Calculations on the gas-phase dissociative ionization e⁻ + MgCl(OMe) → MgCl⁺ + OCH3 + 2 e⁻ with PBE0-D3(BJ)//ωB97X-D3(BJ) (remark: not checked against measurements) yield a thermochemical threshold energy at 0 K of 11.56 eV.
With rev-vdW-DF2, we obtain for the surface reaction BHOH_ads → BOH_ads + H_ads on single-crystal Ru(0001) a B-H distance in the transition state (breaking bond) of 1.82 Å, a magnitude of the transition state's imaginary frequency (rigid slab) of 198 cm-1, a net Bader charge on the adsorbate in the transition state of -0.01 e and a zero-point correction to the forward barrier of -0.04 eV.
Calculations on the initially clean (10-10) facet of wurtzite-phase ZnO with HBr adsorbed to an areal density of 3.0 × 10¹⁴ cm⁻² (1.34 nm² cell) with r2SCAN+rVV10 (remark: from a provisional projection) yield a mean Br-Zn ICOHP (added Br bonded to 2 Zn) of -1.53 eV and a mean Br-Zn bond order ICOBI (added Br bonded to 2 Zn) of 0.27.
Calculations on H_i defect in amorphous In-Ga-Zn oxide, cation ratio In:Ga:Zn = 3:2:1 (mean over sites) with HISS + transition-state theory with r2SCAN prefactors (remark: a learned potential made the glass; not checked against measurements) yield a log10 of the lowest-barrier hop's rate per second (charge +1, the proton moves to another O, at 100 °C) of 4.1, a log10 of the lowest-barrier hop's rate per second (charge +1, the proton moves to another O, at 250 °C) of 6.5 and a log10 of the lowest-barrier hop's rate per second (charge +1, the proton moves to another O, at 400 °C) of 7.8.
Calculations on C on O's site in α-Al2O3 in R-3c (charge -1, C2 symmetry, local vibrational mode: the 2nd highest of 2) with HSE06 at r2SCAN's lattice (remark: its lab check passed, but had no case like this; may lie within the host's longitudinal optical band) yield a harmonic wavenumber of 885 cm-1.
With rev-vdW-DF2, we obtain for the reaction CoCp(CO)2* → Co(cyclo[CCHCHCHCH])(CO)2* + H* on Si-terminated CoSi2(111) a C-H distance in the transition state (breaking bond) of 1.38 Å, a magnitude of the transition state's imaginary frequency (rigid slab) of 432 cm-1, a net Bader charge on the adsorbate in the transition state of -0.53 e and a zero-point correction to the forward barrier of -0.17 eV.
Calculations on an O atom (bonded to 2 Si at 1.64 to 1.66 Å and 1 In at 2.43 Å; 5.4 Å from the defect's centre; 3.0 Å into the amorphous SiO2 from the interface) at an O vacancy (charge 0; 1.3 Å into the amorphous InGaZnO4 from the interface) in a stack of a-SiO2-coated a-InGaZnO4 with PBEsol ΔSCF on HSE06 geometries (remark: atoms' shifts narrowly missed their lab check; one small model of the interface; includes a wider rearrangement of the stack) yield a core-level O 1s binding-energy shift (relative to the same atom without the defect) of 0.84 eV, an initial-state part of the O 1s shift (relative to the same atom without the defect) of 1.17 eV and a final-state (screening) part of the O 1s shift (relative to the same atom without the defect) of -0.33 eV.
Calculations on adsorbed SnH4 on bare Cu(111) (coverage 1.14 per nm², reacted: split into SnH2 (on Cu) and 2 × H (on Cu), 2 Sn-H bonds opened) with vdW-DF2 yield a shortest bond from adsorbate Sn to surface Cu of 2.69 Å.